DFT results

Calculations on Ca₂HgNSb (P4/mmm) with HSE12 yield an elastic stiffness c33 of 108.8 GPa, an elastic stiffness c44 of 46.35 GPa, a Hill-averaged Poisson ratio of 0.257, a polycrystalline longitudinal sound velocity of 4.312 km/s, a transverse acoustic velocity v_T in polycrystalline form of 2.467 km/s and a Debye temperature from elastic wave velocities of 292.6 K.
With PBEsol, we obtain for delafossite silver aluminium oxide (R3̄m) (external pressure of 6 GPa) an elastic stiffness c33 of 562.7 GPa, an elastic stiffness c44 of 16.47 GPa and a Hill-averaged Poisson ratio of 0.352.
Calculations on V₂C (vanadium hemicarbide) (P3̄1m) with SOGGA11 yield an elastic stiffness c33 of 402.0 GPa, an elastic stiffness c44 of 118.0 GPa, a Hill-averaged Poisson ratio of 0.272, a polycrystalline longitudinal sound velocity of 8.276 km/s, a transverse acoustic velocity v_T in polycrystalline form of 4.635 km/s and a Debye temperature from elastic wave velocities of 682.5 K. As measured, V2C (phase not stated) has a Debye temperature of 490 K (calorimetric, low-temperature specific heat).
Calculations on NaMg₂InSe₄ (I4̄2m) with PBEsol yield an elastic stiffness c33 of 39.85 GPa, an elastic stiffness c44 of 17.23 GPa, a Hill-averaged Poisson ratio of 0.375, a polycrystalline longitudinal sound velocity of 3.774 km/s, a transverse acoustic velocity v_T in polycrystalline form of 1.687 km/s and a Debye temperature from elastic wave velocities of 186.5 K.
Calculations on La₂PtNiB₂N₂ (P4̄m2) with HSE06 yield an elastic stiffness c33 of 326.9 GPa, an elastic stiffness c44 of 77.50 GPa, a Hill-averaged Poisson ratio of 0.282, a polycrystalline longitudinal sound velocity of 5.677 km/s, a transverse acoustic velocity v_T in polycrystalline form of 3.130 km/s and a Debye temperature from elastic wave velocities of 435.0 K.
Calculations on anatase (titanium(IV) oxide) with PBEsol yield an elastic stiffness c33 of 192.1 GPa, an elastic stiffness c44 of 46.07 GPa, a Hill-averaged Poisson ratio of 0.363, a polycrystalline longitudinal sound velocity of 8.280 km/s, a transverse acoustic velocity v_T in polycrystalline form of 3.842 km/s and a Debye temperature from elastic wave velocities of 573.3 K. In the lab, TiO2 (phase not stated) shows a transverse speed of sound of 5.15 km/s (isotropic average). In the lab, TiO2 (rutile, P42/mnm) shows a Poisson's ratio of 0.28, a longitudinal speed of sound of 9.21 km/s (isotropic polycrystalline average) and a Debye temperature of 760 K.
Calculations on TaCo₂P₂ (P3̄m1) with PBEsol yield an elastic stiffness c33 of 355.1 GPa, an elastic stiffness c44 of 121.2 GPa, a Hill-averaged Poisson ratio of 0.309, a polycrystalline longitudinal sound velocity of 6.250 km/s, a transverse acoustic velocity v_T in polycrystalline form of 3.283 km/s and a Debye temperature from elastic wave velocities of 467.0 K.
Calculations on CaAg₂Sn (P4/mmm) with PBEsol yield an elastic stiffness c33 of 91.50 GPa, an elastic stiffness c44 of 29.01 GPa, a ħω_p (directional average) of 7.015 eV, a ħω_p,ab of 5.922 eV, a free-carrier plasma energy in the c direction of 8.803 eV and an orientationally averaged ρλ figure of merit of 10.21 10⁻¹⁶ Ω m².
Calculations on TaRhPtZn (I4̄m2) with HSE06 yield an elastic stiffness c33 of 399.5 GPa, an elastic stiffness c44 of 106.7 GPa and a Hill-averaged Poisson ratio of 0.329.
Calculations on TaWTi₂C₄ (R3m) with PBEsol yield an elastic stiffness c33 of 538.8 GPa, an elastic stiffness c44 of 235.5 GPa, a Hill-averaged Poisson ratio of 0.226, a polycrystalline longitudinal sound velocity of 7.590 km/s, a transverse acoustic velocity v_T in polycrystalline form of 4.517 km/s and a Debye temperature from elastic wave velocities of 685.5 K.
With PBEsol, we obtain for SrAgF₄ (I4/mcm) an elastic stiffness c33 of 110.2 GPa, an elastic stiffness c44 of 23.56 GPa, a Hill-averaged Poisson ratio of 0.343, a polycrystalline longitudinal sound velocity of 4.412 km/s, a transverse acoustic velocity v_T in polycrystalline form of 2.155 km/s and a Debye temperature from elastic wave velocities of 290.4 K.
With PBEsol, we obtain for CuGa₃P₂Te₂ (P4̄m2) an elastic stiffness c33 of 103.0 GPa, an elastic stiffness c44 of 44.31 GPa, a Hill-averaged Poisson ratio of 0.280, a polycrystalline longitudinal sound velocity of 4.706 km/s, a transverse acoustic velocity v_T in polycrystalline form of 2.603 km/s and a Debye temperature from elastic wave velocities of 302.5 K.
Calculations on ScInS₂ (P6₃/mmc) with PBEsol+D3(BJ)-ATM yield an elastic stiffness c33 of 129.8 GPa, an elastic stiffness c44 of 37.26 GPa, a Hill-averaged Poisson ratio of 0.234, a polycrystalline longitudinal sound velocity of 4.911 km/s, a transverse acoustic velocity v_T in polycrystalline form of 2.894 km/s and a Debye temperature from elastic wave velocities of 348.4 K.
With PBEsol, we obtain for Mg₂YNi₂ (I4/mmm) an elastic stiffness c33 of 129.6 GPa, an elastic stiffness c44 of 16.14 GPa, a Hill-averaged Poisson ratio of 0.367, a polycrystalline longitudinal sound velocity of 4.776 km/s, a transverse acoustic velocity v_T in polycrystalline form of 2.186 km/s and a Debye temperature from elastic wave velocities of 280.6 K.
With PBEsol, we obtain for Na3CuCl4 (I-42m) an elastic stiffness c33 of 23.63 GPa, an elastic stiffness c44 of 6.18 GPa, a Hill-averaged Poisson ratio of 0.426, a polycrystalline longitudinal sound velocity of 3.596 km/s, a transverse acoustic velocity v_T in polycrystalline form of 1.288 km/s and a Debye temperature from elastic wave velocities of 146.8 K.
Calculations on ZnAl₆SiN₈ (P4̄2m) with PBEsol yield an elastic stiffness c33 of 270.1 GPa, an elastic stiffness c44 of 167.3 GPa, a Hill-averaged Poisson ratio of 0.259, a polycrystalline longitudinal sound velocity of 9.855 km/s, a transverse acoustic velocity v_T in polycrystalline form of 5.618 km/s and a Debye temperature from elastic wave velocities of 850.3 K.
Calculations on In₄GaAsBi₄ (R3m) with PBEsol yield an elastic stiffness c33 of 69.01 GPa, an elastic stiffness c44 of 14.60 GPa, a Hill-averaged Poisson ratio of 0.323, a polycrystalline longitudinal sound velocity of 2.962 km/s, a transverse acoustic velocity v_T in polycrystalline form of 1.514 km/s and a Debye temperature from elastic wave velocities of 154.9 K.
Calculations on Cs2K2OAt2 (I4/mmm) with PBEsol yield an elastic stiffness c33 of 19.34 GPa and an elastic stiffness c44 of 1.08 GPa.
Calculations on Mg4IrRhSn2 (P-6m2) with PBEsol yield an elastic stiffness c33 of 132.9 GPa, an elastic stiffness c44 of 40.37 GPa, a Hill-averaged Poisson ratio of 0.305, a polycrystalline longitudinal sound velocity of 4.716 km/s, a transverse acoustic velocity v_T in polycrystalline form of 2.497 km/s and a Debye temperature from elastic wave velocities of 311.5 K.
Calculations on Ca₃In₂Al (P4/mmm) with PBEsol yield an elastic stiffness c33 of 50.92 GPa, an elastic stiffness c44 of 44.10 GPa, a ħω_p (directional average) of 5.759 eV, a ħω_p,ab of 5.814 eV, a free-carrier plasma energy in the c direction of 5.647 eV and an orientationally averaged ρλ figure of merit of 12.82 10⁻¹⁶ Ω m².
Calculations on Cu₂ZnSiSe₄ (copper zinc silicon selenide) (I4̄2m) with PBEsol yield an elastic stiffness c33 of 97.76 GPa, an elastic stiffness c44 of 41.48 GPa, a Hill-averaged Poisson ratio of 0.321, a polycrystalline longitudinal sound velocity of 4.608 km/s, a transverse acoustic velocity v_T in polycrystalline form of 2.367 km/s and a Debye temperature from elastic wave velocities of 286.9 K.
Calculations on Nb₃Mo₃AgAl (R3) with PBEsol yield an elastic stiffness c33 of 286.5 GPa, an elastic stiffness c44 of 102.3 GPa, a Hill-averaged Poisson ratio of 0.330, a polycrystalline longitudinal sound velocity of 5.875 km/s, a transverse acoustic velocity v_T in polycrystalline form of 2.962 km/s and a Debye temperature from elastic wave velocities of 391.1 K.
With HISS, we obtain for NaBTiO₄ (I4̄) an elastic stiffness c33 of 123.2 GPa, an elastic stiffness c44 of 31.73 GPa, a Hill-averaged Poisson ratio of 0.254, a polycrystalline longitudinal sound velocity of 6.591 km/s, a transverse acoustic velocity v_T in polycrystalline form of 3.785 km/s and a Debye temperature from elastic wave velocities of 538.9 K.
Calculations on YHfCu₄Al₂ (P6̄m2) with PBEsol yield an elastic stiffness c33 of 182.8 GPa, an elastic stiffness c44 of 55.50 GPa, a Hill-averaged Poisson ratio of 0.279, a polycrystalline longitudinal sound velocity of 5.132 km/s, a transverse acoustic velocity v_T in polycrystalline form of 2.842 km/s and a Debye temperature from elastic wave velocities of 376.0 K.